Calculated properties

VPtGa in Cmcm, -1.5% uniaxial strain along [010] by HSE12s => density of states within about 0.4 eV of the Fermi energy 0.264 states/eV per atom, largest on-site spin moment 2.253 μB
ordered InGaSn₀.₅Ge₀.₅S₃ in Amm2 by r2SCAN meta-GGA => density of states within about 0.4 eV of the Fermi energy 0.333 states/eV per atom
Al₂IrCrO₈ in Cmmm, at the lattice parameters of Sc₂IrCrO₈ by DFT (PBEsol) => density of states within about 0.4 eV of the Fermi energy 0.490 states/eV per atom, spin polarization around the Fermi energy 19.33 %, largest on-site spin moment 1.767 μB
ordered ZrS₁.₂₅Se₀.₅Te₀.₂₅ in P3m1, pressurized to 2 GPa by rev-vdW-DF2 (remark: doubtful: the average over energy may be far from the value at the Fermi level itself, and can even change the other way) => density of states within about 0.4 eV of the Fermi energy 0.474 states/eV per atom
AuAlF₅ in P4/n by r²SCAN+D3(BJ) (remark: doubtful: differences from other cells or methods may come from unequal k-meshes, smearings or other settings) => density of states within about 0.4 eV of the Fermi energy 0.132 states/eV per atom
ordered Nb₂WSi₁.₅Ge₀.₅ in Amm2 by HSE06 hybrid DFT => density of states within about 0.4 eV of the Fermi energy 0.460 states/eV per atom
Ga4Al2N3AsP2 in R3, +2.4% biaxial strain in the (0001) plane by rMS-RPBEl => density of states within about 0.4 eV of the Fermi energy 0.070 states/eV per atom
Mn₅CoSi₆ in Immm by HSE06 hybrid DFT (remark: not the ground state) => density of states within about 0.4 eV of the Fermi energy 0.217 states/eV per atom, spin polarization around the Fermi energy 2.81 %, largest on-site spin moment 2.821 μB